Q: What does r2SCAN on r2SCAN+rVV10 geometries give for an O atom (in O3; bonded to 2 O) of reacted O3 (turned into CH3O3 (with CH3 from the slab, on Si)) on α-cristobalite SiO$_2$ (101) with a trimethylsiloxy grafting density of 2.4 nm⁻² and a surface OH density of 2.4 nm⁻² (coverage 0.61 per nm²) (remark: one of several forms of this termination; other products may be lower)?
A: The Bader charge of O (ground state) is -0.06 e.